* shorted PbTiO3-based FeCAP (P4mm phase, (001) orientation) with Pt(001) electrodes, 25 cation planes thick, ending in TiO2, fcc Pt strained to fit the film, abrupt single-domain model: r²SCAN+rVV10 (remark: not checked against measurements) out-of-plane electric field in the film (negative if it opposes the polarization) -0.9 MV/cm
* SiH3(NMe2) adsorbed on Si(100)-(2×1), with one NH2 and one H on each dimer, and every NH2 on the same side of the row, coverage 0.85 per nm², intact: r²SCAN+rVV10 (remark: not checked against measurements) adsorption energy (negative if bound) -0.39 eV
* Ge-I, C(Ge)-Si(Ge), at the measured lattice, charge 0, atom: C with 1 Si at 1.98 Å and 3 Ge at 2.12 Å, part of the defect: HSE06 ΔSCF on r²SCAN geometries (remark: such values missed their lab check; one k-point can split like atoms by about 0.3 eV) core-level C 1s binding-energy shift (relative to C on Ge's site at charge 0) -0.01 eV
* interstitial hydrogen in amorphous indium gallium zinc oxide (In:Ga:Zn = 3:1:1), mean over samples: DD-PBE0 + transition-state theory with r²SCAN prefactors (remark: a learned potential made the glass; the activation energy is too high, to judge by measurements) log10 of the defect's diffusivity in cm²/s (at 100 °C, Fermi level at the conduction band minimum, with trapping at charge -1) -18.6, log10 of the defect's diffusivity in cm²/s (at 200 °C, Fermi level at the conduction band minimum, with trapping at charge -1) -14.9, log10 of the defect's diffusivity in cm²/s (at 300 °C, Fermi level at the conduction band minimum, with trapping at charge -1) -12.5, log10 of the defect's diffusivity in cm²/s (at 400 °C, Fermi level at the conduction band minimum, with trapping at charge -1) -10.9
* gaseous IrCp(CO)(NH3), name: ammine(carbonyl)(cyclopentadienyl)iridium: ωB97M-V//ωB97X-D3(BJ) change in the cation's energy on relaxing from the neutral's geometry -0.23 eV
* gas-phase dissociation ZrF4(NCMe) → ZrF4 + MeCN, NCMe: acetonitrile: r²SCAN-D4//ωB97X-D3(BJ) (remark: not checked against measurements) bond dissociation energy at 0 K 0.75 eV
* monoclinic indium gallium zinc oxide (P2/m), technetium replacing gallium, Ga and Zn ordered in rows, charge +3, spin 1/2, about Cs symmetry, nucleus: In with 6 O at 2.11 to 2.37 Å, 3.7 Å from the atom with the most spin, mean of 2 alike: PBEsol on HSE06 geometries net spin on the atom (in its Voronoi cell) 0.002 electrons
* *SiClI2 → *SiClI + *I on NbSi2(10-12) (Si-terminated): harmonic transition-state theory on optB88-vdW//rev-vdW-DF2 (remark: the same calculation in rev-vdW-DF2 missed its lab check on barriers) log10 of the forward rate constant in s⁻¹ (200 °C) 11.7, log10 of the forward rate constant in s⁻¹ (300 °C) 11.9, log10 of the forward rate constant in s⁻¹ (400 °C) 12.0, log10 of the backward rate constant in s⁻¹ (300 °C, per site at unit coverages) 8.0
* perovskite BaTiO3 with 5 Ca for Ba in 8 formula units, one quasi-random cell, stress-free, space group Pmm2, pseudocubic axes a ≤ b ≤ c: GGA-PBEsol (remark: not checked against measurements; the perovskite cell's tilts and polarity may come from its cation order; includes local shifts around the defects) mean polar displacement of Ti along a 0.000 Å, mean polar displacement of Ti along b 0.000 Å, mean polar displacement of Ti along c 0.213 Å
* polar orthorhombic (Pca21) ZrO2 with Lu on 3.12% of the cation sites and Ta on 3.12% of the cation sites, stress-free, one quasi-random Zr30LuTaO64 cell, uniform polarization reversal with the polar and spacer layers swapping roles: r²SCAN+rVV10 (remark: this method missed its lab check; another path to the same state is lower; real films switch at far lower fields) intrinsic coercive field from the path's steepest slope (forward) 15.5 MV/cm, intrinsic coercive field from the path's steepest slope (backward) 15.5 MV/cm
* amorphous SiO2 with 4.1 OH per nm², reaction O-H* + HfCl4 → O-HfCl3* + HCl at a full inhibitor layer of methanesulfonic acid (bound by MeSO3H + OH* → CH3SO3* + H2O; 3.4 per nm²), 1.45 nm² cell, gas at 10 Pa: transition-state theory on rev-vdW-DF2//r²SCAN+rVV10 (remark: not checked against measurements; one patch of a glass that a learned potential made; the slab has a lower form; with estimated vibrations) log10 of the net rate per site in s⁻¹, ignoring competing reactions (150 °C) -8.8, log10 of the net rate per site in s⁻¹, ignoring competing reactions (250 °C) -7.3, log10 of the net rate per site in s⁻¹, ignoring competing reactions (350 °C) -6.3
* gaseous TeMe(SH), name: methyl(sulfanyl)tellurium: ωB97X-D3(BJ) Te-C distance 2.127 Å, Te-S distance 2.361 Å, C-Te-S angle 97 degrees